{"formula": "YGaN2", "sg": "P3m1, no. 156", "xc": "AM05", "hole effective mass (harmonic mean over directions) [m_e]": 2.063}